Computed values

Task: estimate the DFT-PBEsol result for SrPtSb-type BaPtAs.
Answer: density of states within about 0.2 eV of the Fermi level 0.723 states/eV per atom and mean Fermi velocity 4.068 10⁵ m/s

Task: estimate the PBEsol+DMFT result for AgMn$_2$GaSe$_4$ (I$\bar{4}$2m, #121) (remark: not the ground state).
Answer: largest lasting moment of a d shell in the paramagnet 4.805 μB and largest instantaneous moment of a d shell 4.825 μB

Task: estimate the DFT-HSE06 result for MgPt$_5$ (Cmmm, #65).
Answer: density of states within about 0.2 eV of the Fermi level 0.571 states/eV per atom

Q: What does HISS give for ordered MoIn$_{0.5}$Ga$_{0.5}$O$_4$ (Imm2, #44)?
A: The largest spin moment on one atom is 0.674 μB.